Simulation summary

According to r2SCAN, tetragonal Ru2Ge3 ((001)-plane biaxial strain: +3%) has an energy relative to the unstrained cell of 27.43 meV/atom and a mean in-plane stress, positive in tension of 9.211 GPa.
At the r2SCAN+SOC level, tetragonal InK3Br4 [I4/mmm, No. 139] ((001)-plane biaxial strain: +1.2%) shows an energy relative to the unstrained cell of 1.322 meV/atom and a mean in-plane stress, positive in tension of 0.472 GPa.